Compound & Space group & Case & Method & Result \\
\hline
Mo$_{2}$W$_{2}$Ta$_{3}$P$_{7}$ & P3m1, #156 & neutral B interstitial (B$_\text{i}$), supercell of 42 atoms & DFT-HSE06 & near-Fermi-level density of states (DOS, window half-width ≈ 0.4 eV) 0.317 states/eV per atom \\
B2 RuV & Pm$\bar{3}$m, #221 & Cu incorporated on the vanadium sublattice (Cu$_\text{V}$), dopant: Cu, 12.5% & DFT-HSE06 & near-Fermi-level density of states (DOS, window half-width ≈ 0.4 eV) 0.832 states/eV per atom \\
Fe$_{4}$MnSc & F$\bar{4}$3m, #216 & Ru incorporated on the Fe sublattice (Ru$_\text{Fe}$), site fraction 1/16 & DFT-PBEsol & near-Fermi-level density of states (DOS, window half-width ≈ 0.4 eV) 1.029 states/eV per atom; DOS spin polarization near E$_{F}$ 24.88 %; M$_{tot}$ per cell 37.63 μ_B; largest on-site spin moment 3.283 μ_B \\
Pd$_{2}$TiSb & P4/mmm, #123 & - & r2SCAN+SOC & near-Fermi-level density of states (DOS, window half-width ≈ 0.4 eV) 0.672 states/eV per atom \\